{"formula": "Ni(CO) adsorbed on the Al-terminated Ni₂Al₃(10-11) surface", "xc": "rev-vdW-DF2", "minimum adsorbate–surface Ni–Al distance [Å]": 2.32, "shortest Ni-Ni bond length at the adsorbate/surface interface [Å]": 2.54, "Ni–C bond length in the adsorbate [Å]": 1.74, "C–O bond length in the adsorbate [Å]": 1.16}
{"formula": "Ni(CH₃CH(CH₂)NCHCHNCH(CH₃)CH₃) on the Al-terminated NiAl(100) surface", "xc": "rev-vdW-DF2", "minimum adsorbate–surface Ni–Al distance [Å]": 2.35, "shortest Ni-Ni bond length at the adsorbate/surface interface [Å]": 2.77, "minimum adsorbate–surface C–Al distance [Å]": 2.03, "minimum adsorbate–surface N–Al distance [Å]": 1.96, "maximum C-C bond length within the adsorbate [Å]": 1.53, "Ni–N bond length in the adsorbate [Å]": 2.03}